DFT results

Cd4ZrTiO8 (P2221)
functional: vdW-DF-cx
remark: doubtful: it includes the strain energy of another functional's geometry
ΔE_mix vs. P4322 Cd2TiO4 and P4322 Cd2ZrO4: 4.086 meV atom⁻¹